Calculated properties

DFT-r2SCAN run on Nb solute at the Σ3 (112)[1-10] STGB in fcc Rh, 0.71 nm² per solute atom (remark: not checked against measurements) finished: segregation energy to the free surface, referenced to a substitutional solute in bulk Rh, most favourable site on either fracture surface (negative favours segregation) = -0.27 eV
HSE06 on r2SCAN geometries run on 4H-SiC:Mn (P63mc, [Mn] = 1.3×10²¹ cm⁻³, 2.78% of Si sites), periodic supercell, dopant charge state q = 0, k site next to 4 C, undoped r2SCAN cell parameters, site point group 3m, SOC not included (remark: not checked against measurements; another form is close in energy, and other methods may prefer it) finished: energy shift of the lowest minority-spin split CBM level relative to the undoped host = -0.125 eV, spectral weight of the lowest minority-spin CBM-derived level = 61 %, energy of the second-lowest minority-spin CBM-derived level relative to the undoped CBM = 0.109 eV, host CBM character of the second-lowest CBM-derived minority-spin level = 30 %